According to transition-state theory on r2SCAN+rVV10, the reaction Si-O + HF → Si-F + H-O of one molecule with one Si-O bond in a-CaMgSi2O6 (at one 1.65 Å bond picked as typical, with the attacked Si bonded to 4 O, and the leaving O to 2 Si at an angle of 121° to the bond) (remark: not checked against measurements; a learned potential made the glass; other bonds change too; includes the molecule's move from another atom, where it may react more easily; rough, as the saddle's unstable mode wasn't resolved; no tunnelling or back reaction) has a log10 of the prefactor in s⁻¹ (including the zero-point term, 25 °C) of 11.9, a log10 of the prefactor in s⁻¹ (including the zero-point term, 400 °C) of 12.5 and a log10 of the prefactor in s⁻¹ (including the zero-point term, 900 °C) of 12.7.
According to transition-state theory on r2SCAN+rVV10, the reaction Si-O + CH3OH → Si-OCH3 + H-O of one molecule with one Si-O bond in hybrid organosilica glass (SiCOH) with CH2 substituted for one in four bridging oxygens (simulation cell Si32C16O48H32) (at one 1.64 Å bond picked for a low product, with the attacked Si bonded to 3 O and 1 C, and the leaving O to 2 Si at an angle of 135° to the bond) (remark: not checked against measurements; the glass is a bond-switching model; no tunnelling or back reaction) has a log10 of the prefactor in s⁻¹ (including the zero-point term, 25 °C) of 14.1, a log10 of the rate constant in s⁻¹ (once the molecule is beside the bond, 400 °C) of 0.9, a log10 of the rate per bond in s⁻¹ (in equilibrium with the gas at 1 bar, 400 °C) of -4.2, a log10 of the prefactor in s⁻¹ (including the zero-point term, 400 °C) of 13.1, a log10 of the rate constant in s⁻¹ (once the molecule is beside the bond, 900 °C) of 5.8 and a log10 of the rate per bond in s⁻¹ (in equilibrium with the gas at 1 bar, 900 °C) of -0.4.
According to transition-state theory on r2SCAN+rVV10, the reaction Si-O + CH3OH → Si-OCH3 + H-O of one molecule with one Si-O bond in amorphous SiOC (9 at.% C, no H, modeled as Si42C10O64) (at one 1.67 Å bond picked for a low transition state, with the attacked Si bonded to 4 O, and the leaving O to 2 Si at an angle of 158° to the bond) (remark: not checked against measurements; the glass is a bond-switching model; other bonds change too; includes the molecule's move from another atom, where it may react more easily; no tunnelling or back reaction) has a log10 of the prefactor in s⁻¹ (including the zero-point term, 25 °C) of 13.9, a log10 of the rate constant in s⁻¹ (once the molecule is beside the bond, 400 °C) of 8.4, a log10 of the prefactor in s⁻¹ (including the zero-point term, 400 °C) of 13.3, a log10 of the rate constant in s⁻¹ (once the molecule is beside the bond, 900 °C) of 10.3 and a log10 of the prefactor in s⁻¹ (including the zero-point term, 900 °C) of 13.2.
At the transition-state theory on r2SCAN+rVV10 level, the reaction Si-C + CH3OH → Si-OCH3 + H-C of one molecule with one Si-C bond in a-SiOCN containing 11 at.% H (Si40O40N18C10H14 cell) (at one 1.86 Å bond picked as typical, with the attacked Si bonded to 2 O, 1 N and 1 C, and the leaving C to 2 H and 2 Si at angles of 109°, 110° and 112° to the bond) (remark: not checked against measurements; the glass is a bond-switching model; no tunnelling or back reaction) shows a log10 of the prefactor in s⁻¹ (including the zero-point term, 900 °C) of 12.3.
According to transition-state theory on r2SCAN+rVV10, the reaction Si-H + HBr → Si-Br + H2 of one molecule with one Si-H bond in a-Si:H (10% H, H12Si108 cell) (at one 1.49 Å bond picked for a low transition state, with the attacked Si bonded to H at 1.49, Si at 2.32, Si at 2.32 and Si at 2.35 Å, and the leaving H to 1 Si) (remark: not checked against measurements; a learned potential made the glass; other bonds change too; the highest of 3 saddles; a higher saddle may lie on the way; no tunnelling or back reaction) has a log10 of the prefactor in s⁻¹ (including the zero-point term, 25 °C) of 13.2, a log10 of the rate constant in s⁻¹ (once the molecule is beside the bond, 400 °C) of 11.5, a log10 of the prefactor in s⁻¹ (including the zero-point term, 400 °C) of 12.8, a log10 of the rate constant in s⁻¹ (once the molecule is beside the bond, 900 °C) of 12.0 and a log10 of the prefactor in s⁻¹ (including the zero-point term, 900 °C) of 12.7.
At the transition-state theory on r2SCAN+rVV10 level, the reaction Se-Se + HF → Se-F + H-Se of one molecule with one Se-Se bond in a-As2Se3 (at one 2.35 Å bond picked for a low transition state, for a low product and as typical, with the attacked Se bonded to 1 Se and 1 As, and the leaving Se to 1 Se and 1 As at an angle of 101° to the bond) (remark: not checked against measurements; a learned potential made the glass; other bonds change too; the highest of 2 saddles; the attacked bond doesn't fully break; no tunnelling or back reaction) shows a log10 of the prefactor in s⁻¹ (including the zero-point term, 25 °C) of 13.6, a log10 of the rate constant in s⁻¹ (once the molecule is beside the bond, 400 °C) of -1.7, a log10 of the rate per bond in s⁻¹ (in equilibrium with the gas at 1 bar, 400 °C) of -6.0, a log10 of the prefactor in s⁻¹ (including the zero-point term, 400 °C) of 12.9, a log10 of the rate constant in s⁻¹ (once the molecule is beside the bond, 900 °C) of 4.3 and a log10 of the rate per bond in s⁻¹ (in equilibrium with the gas at 1 bar, 900 °C) of -0.7.
At the transition-state theory on r2SCAN+rVV10 level, the reaction Ge-Se + H2O → Ge-OH + H-Se of one molecule with one Ge-Se bond in a-GeSe2 (at one 2.39 Å bond picked as typical, with the attacked Ge bonded to 4 Se, and the leaving Se to 2 Ge at an angle of 78° to the bond) (remark: not checked against measurements; a learned potential made the glass; the highest of 2 saddles; no tunnelling or back reaction) shows a log10 of the prefactor in s⁻¹ (including the zero-point term, 900 °C) of 9.9.
At the transition-state theory on r2SCAN+rVV10 level, the reaction Si-O + NH3 → Si-NH2 + H-O of one molecule with one Si-O bond in amorphous HfSiO4 (at one 1.59 Å bond picked for a low product, with the attacked Si bonded to 4 O, and the leaving O to 1 Si and 1 Hf at an angle of 103° to the bond) (remark: not checked against measurements; a learned potential made the glass; the highest of 2 saddles; no tunnelling or back reaction) shows a log10 of the prefactor in s⁻¹ (including the zero-point term, 25 °C) of 15.9, a log10 of the prefactor in s⁻¹ (including the zero-point term, 400 °C) of 14.4 and a log10 of the prefactor in s⁻¹ (including the zero-point term, 900 °C) of 14.0.